DFT results

crystal, symmetry, system, functional, remark, result
amorphous HfO2 with 6.7 OH per 100 Å² of surface, -, "tetrakis(ethylmethylamido)hafnium adsorbed on a full inhibitor layer of bis(dimethylamino)dimethylsilane (bound by SiMe2(NMe2)2 + H* → SiC4H12N* + C2H7N; 1.7 per nm²), cell footprint 1.19 nm²", HSE06-D3(BJ)//r²SCAN+rVV10, not checked against measurements; one patch of a glass that a learned potential made, molecular adsorption energy (negative if bound) -1.14 eV
amorphous Al2O3 with 7.2 OH per 100 Å² of surface, -, "reaction AsH3 → AsH2* + H*, cell footprint 1.11 nm²", r²SCAN+rVV10, one patch of a glass that a learned potential made; the slab has a lower form, length of the new As-O bond in the product 1.91 Å; length of the new H-Al bond in the product 1.60 Å
amorphous SiO2 with 4.1 OH per 100 Å² of surface, -, "reaction [C2H3O2]* + WCl5 → Cl* + [C2H3O2]WCl4 at a full inhibitor layer of acetic acid (bound by AcOH + OH* → C2H3O2* + H2O; 3.4 per nm²), less one molecule per cell,, in-plane cell area 1.45 nm², pressure of the gas 10 Pa", transition-state theory on optB88-vdW//r²SCAN+rVV10, not checked against measurements; an unconfirmed saddle; one patch of a glass that a learned potential made; the slab has a lower form; with estimated vibrations, "log10 of the first-order rate constant for reaction of the adsorbed species, in s⁻¹, at 400 °C 0.7"
wurtzite GaN with Y on 16.7% of the cation sites, -, "(0001) film at -3% biaxial strain, one quasi-random Ga40Y8N48 cell, lowest unconstrained path found for polarization reversal in 48 formula units", LDA, not checked against measurements, polarisation switching barrier 100.0 meV per formula unit
amorphous oxide of In and Ga in the atomic ratio 1:1, -, "O atom (bonded to 2 In and 1 Ga; 2.90 Å from the defect) at an O vacancy holding one H (charge -1; as H on metal; the missing O was bonded to 2 In and 1 Ga; nearest metals In at 1.8 Å, In at 2.1 Å, Ga at 2.1 Å, In at 3.7 Å and Ga at 3.7 Å)", r2SCAN, "such values missed their lab check; a learned potential made the glass; metals trap two of the electrons, and in HSE06 such forms are almost never as stable as charge +1", NQCC C_Q for ¹⁷O 5.49 MHz; EFG tensor asymmetry 0.26
O interstitial in amorphous In-Zn-O (In:Zn = 2:1), -, "O_a–O_b peroxo species when q = 0, r(O_a–In) = 2.20, 2.26 Å, r(O_b–In) = 2.18, 2.26, 2.31 Å", HISS, "a learned potential made the glass; not checked against measurements, and a related check on crystals missed; a single hole may be bound too weakly; one site in one model", charge-state transition level (0/-) under the CBM 0.34 eV; charge-state transition level (-/2-) under the CBM 0.99 eV; charge-state transition level (0/-) referenced to the VBM 2.35 eV; charge-state transition level (-/2-) referenced to the VBM 1.70 eV
CF3CO(ads) → CCF3(ads) + O(ads) on the Ir(111) surface, -, -, RPBE//rev-vdW-DF2, not checked against measurements, reaction energy for separately adsorbed reactants and products -0.24 eV
gaseous TiFCl⁺, -, "doublet, cation of: chlorofluorotitanium", ωB97X-D3(BJ), -, Ti–F interatomic distance 1.716 Å; Ti–Cl interatomic distance 2.134 Å; bond angle ∠(Cl–Ti–F) 130 °
gas-phase dissociative electron attachment e⁻ + AlMe(vinyl) → Al(vinyl)⁻ + CH3, -, -, PBE0-D3(BJ)//ωB97X-D3(BJ), not checked against measurements, 0 K thermochemical threshold energy 1.68 eV
m-phase Hf0.25Zr0.75O2 (P21/c) with a cerium content of 3.12% of all cations, -, "relaxed lattice parameters and positions (zero stress), one Zr24Hf7CeO64 SQS, no configurational averaging", r²SCAN+rVV10, -, effective CN of O 3.4; mean bond distance of O to its bonded neighbours 2.143 Å
"Si(100)-(2×1), with one F on each dimer atom", -, "N atom (bonded to 2 C, and to Si of the surface) of intact adsorbed pyridine, coverage 0.85 per nm²", r²SCAN on r²SCAN+rVV10 geometries, "at best metastable, as a reacted form is lower", net Bader charge of the nitrogen atom in the ground state -1.52 e
Al5Mo, R-3c, "antisite disorder, long-range order parameter -0.01, where 1 is ordered and 0 random", PBEsol, "a cell changed shape, which a film might not allow", volumetric mass density 4.11 g/cm³; ΔV/V_0 vs. the defect-free crystal with equal site count (uncertainty ≥ 0.5 percentage points) 2.6 %
clean TiN(100) surface, -, "reaction Ru(dmbd)(CO)3 → Ru(dmbd)(CO)2* + CO* (Ru(dmbd)(CO)3 = tricarbonyl(2,3-dimethylbutadiene)ruthenium) at a full inhibitor layer of acetylacetone (enol) (bound by Hacac → C5H7O2* + ½ H2; 3.4 per nm²), less one molecule per cell,, cell footprint 1.78 nm²", rev-vdW-DF2//r²SCAN+rVV10, not checked against measurements; its electronic state is in doubt, ΔE‡ (from the adsorbed state) 1.52 eV
β-CSi, -, "Y substitutional on C, dopant-favourable growth limit, (Δμ_Y, Δμ_C) = (-1.62, -0.4) eV with respect to the elements", r²SCAN with HSE06 band edges, not converged with the cell's size; the defect may not keep this charge in a larger cell; an unsure finite-size correction; not checked against measurements, "E_f(q = +5, E_F = E_VBM) 7.35 eV"
InAs (F-43m) with Si on 3.7% of the In sites (6.6×10²⁰ cm⁻³), -, "periodic array of neutral dopants, at the undoped r2SCAN+rVV10 lattice, no spin-orbit coupling", r2SCAN, not checked against measurements, conduction band edge shift ΔE_c on doping (lowest split level) -0.165 eV; unfolding weight of the lowest-energy CBM sublevel 91 %; doping-induced shift of the second-lowest level of the split conduction band edge 0.858 eV; unfolded spectral weight of the second-lowest component of the split conduction band minimum 7 %
zirconium monovacancy on the mixed silicon–zirconium termination of CrB-type ZrSi(001), -, bulk-truncated surface, RPBE, not checked against measurements; uses lower magnetic states in which it wasn't relaxed; this ideal face wouldn't be stable in equilibrium, E_f^eff at 300 °C (relative to stoichiometric bulk) 0.56 eV
HfO4Zr, Pc, "defect pair of a H interstitial defect and the Zr vacancy, ordered phase of the alloy, minimum-energy defect configuration at each q", HSE06, not checked against measurements, "algebraically smallest eigenvalue of P_ij, the elastic dipole tensor, in the -3 charge state with E_F at the valence-band edge (positive if the crystal expands) 2.8 eV; P_2 (principal elastic dipole components ordered P_1 ≤ P_2 ≤ P_3, positive = expansive), q = -3, E_F = E_VBM 12.1 eV; maximum eigenvalue of the elastic dipole tensor P_ij for q = -3 and E_F = E_VBM (positive = expansive) 14.6 eV"
gas-phase dissociative ionization e⁻ + Hf(OEt) → Hf + OEt⁺ (rearranged) + 2 e⁻, -, -, r²SCAN-D4//ωB97X-D3(BJ), not checked against measurements; an atom's spin-orbit lowering may be too small, 0 K thermochemical threshold energy 11.54 eV
aqueous oxidation of the Si-Si bond of SiH2-SiH2 in the ring SiH2(SiH2)4 (a cluster model of amorphous silicon) by HO2⁻, -, "explicit solvation by 3 extra waters, 1 molar etchant, oxidation in more than one elementary step", ωB97M-V/SMD//B3LYP-D4, this method missed its lab check, "ΔG‡(25 °C, largest rise from reactants or any earlier minimum) 51.9 kJ/mol; log10(k_Eyring/s⁻¹) per bond at 25 °C with 1 mol/L etchant 3.7; log k_2 (Eyring, per bond, k_2 in M⁻¹ s⁻¹, 25 °C, infinite dilution) 3.7"
O vacancy in the vicinity of the a-SiO2/a-Al2O3 interface, -, "5.2 Å into the amorphous Al2O3 from interface 1, total charge +1, reaction: H in the O vacancy → the vacancy + H on a nearby anion", r²SCAN + harmonic transition-state theory, "one path at one site in one model; only H's modes are counted, with one too many at the saddle; no tunnelling; not checked against measurements", KIE (k_H/k_D) of the forward reaction at 125 °C 0.5; KIE (k_H/k_D) of the forward reaction at 400 °C 0.7
HCN(a) → CN(a) + H(a) on CoSi2(110)-Co/Si, -, -, harmonic transition-state theory on r²SCAN+rVV10//rev-vdW-DF2, the same calculation in rev-vdW-DF2 missed its lab check on barriers, "log10(k_1/s⁻¹), forward step, T = 200 °C 2.8; log10(k_1/s⁻¹), forward step, T = 300 °C 4.6; log10(k_1/s⁻¹), forward step, T = 400 °C 5.9; log10 of the reverse rate constant in s⁻¹ at 300 °C, per site at unit coverages 5.3; log10 of the reactive sticking probability at 300 °C 0.0"
the gas-phase dissociative ionization e⁻ + Mo(CF3)F5 → MoF5⁺ + CF3 + 2 e⁻, -, -, ωB97M-V//ωB97X-D3(BJ), not checked against measurements, 0 K thermochemical threshold energy 11.06 eV
isolated neutral F–Au atom pair, -, "lowest state identified, atoms colliding head-on, vs. initial relative kinetic energy", scalar-relativistic LDA, not checked against measurements, minimum approach distance at an energy of 1 eV 1.459 Å; minimum approach distance at an energy of 3 eV 1.412 Å; minimum approach distance at an energy of 10 eV 1.303 Å; minimum approach distance at an energy of 30 eV 1.147 Å; minimum approach distance at an energy of 100 eV 0.930 Å; minimum approach distance at an energy of 300 eV 0.718 Å
amorphous In-Zn oxide (In:Zn = 1:5), -, "O atom (bonded to 1 In and 3 Zn; 3.06 Å from the defect) at interstitial H (charge +1; as a hydroxyl; nearest metals Zn at 2.5 Å, Zn at 2.5 Å, Zn at 2.6 Å, Zn at 2.7 Å and Zn at 2.8 Å)", r2SCAN, "such values missed their lab check; a learned potential made the glass; includes a lasting rearrangement of the glass; the sign means little, as η is near 1", NQCC C_Q for ¹⁷O 3.15 MHz; EFG tensor asymmetry 0.99